First-principles data

At the RPBE at r2SCAN's lattice level, In on Ga's site next to Mg on Ga's site in wurtzite GaN [P63mc] (charge -1, Cs symmetry) shows an average Mg–N bond length over 4 bonds to the defect Mg of 2.019 angstrom.